First-principles data

At the HSE06 level, Mg2Zn2Se3S [C2] (remark: doubtful: it includes the strain energy of another functional's geometry) shows a mixing energy relative to MgZnSe2 and MgZnS2 in the I-42d structure of 4.140 meV atom⁻¹.
According to PET-OMat-S (machine-learned potential), MgZnSeS [Cc, monoclinic] has a mixing energy relative to MgZnSe2 and MgZnS2 in the I-42d structure of 4.687 meV atom⁻¹.